Calculated properties

Within SCAN, the Ti-Ru-Rh compound Ti2RuRh (Fm-3m) is found to have a formation enthalpy of -0.87 eV/atom.
Al5PAsSb3 (Imm2) was studied in SevenNet-l3i5+D3(BJ) (machine-learned potential), where its formation enthalpy equals -0.22 eV/atom.